compound & symmetry & case & method & average outward relaxation of the first-neighbor shell around the defect [Å] & greatest distance moved by any host atom [Å] \\
\hline
ordered Mg₀.₇₅Cd₀.₂₅Cu₂ & P4̄m2, tetragonal & point defect Vac_Cu⁰ (site 1 of 2), 24 atoms per supercell & r2SCAN & -0.032 & 0.046 \\
ordered Ge₀.₅Si₀.₅C & R3m, rhombohedral & point defect Vac_Ge⁰, 28 atoms per supercell & PBE & 0.193 & 0.195 \\
HfZrCN & P4/mmm & neutral N vacancy, 32-atom cell & PBE & 0.084 & 0.092 \\
AlIn₂P₂Sb & Imm2, orthorhombic & point defect In_Al⁰, 30 atoms per supercell & r2SCAN & 0.147 & 0.156 \\
GeSb₂Se₂Te₂ & R3m, rhombohedral & point defect Vac_Te⁰ (6-fold site), 28 atoms per supercell & rVV10 & -0.153 & 0.514 \\
TaW3Se8 & P-6m2 & neutral Se-on-W antisite (site 2 of 2), 36-atom cell & PBE+D3(BJ) & 0.131 & 0.189 \\
Al₂InScO₆ & R3, rhombohedral & point defect Vac_In⁰, 40 atoms per supercell & PBE & 0.129 & 0.220 \\
NbTa₂Si₆ & C222, orthorhombic & point defect Si_Ta⁰, 36 atoms per supercell & PBE & 0.002 & 0.246 \\
ordered WSi₀.₅Ge₀.₅ & Pmm2, orthorhombic & point defect Vac_W⁰ (next to 2 Ge and 4 Si), 32 atoms per supercell & PBE & -0.113 & 0.156 \\
SnBr₂ & Pnma, orthorhombic & point defect Vac_Sn⁰, 24 atoms per supercell & rev-vdW-DF2 & 0.003 & 1.029 \\
Zn3SSe2 & P3m1 & neutral Se-on-S antisite, 24-atom cell & PBE & 0.080 & 0.101 \\
In4AsP3 & P-43m & neutral In-on-As antisite, 32-atom cell & r2SCAN & 0.126 & 0.126 \\
Al₂NiCo & Imm2, orthorhombic & point defect Vac_Co⁰ (site 3 of 3), 24 atoms per supercell & PBE & -0.050 & 0.072 \\
zinc-blende InP & - & point defect Vac_P⁰, 32 atoms per supercell & PBE & -0.211 & 0.211 \\
ordered Ge₀.₇Si₀.₃ & Imm2, orthorhombic & point defect Vac_Ge⁰ (site 4 of 4), 30 atoms per supercell & PBEsol & -0.445 & 0.504 \\
LaBi2FeO6 & R3 & neutral Fe-on-Bi antisite (site 1 of 2), 30-atom cell & PBEsol & -0.247 & 0.468 \\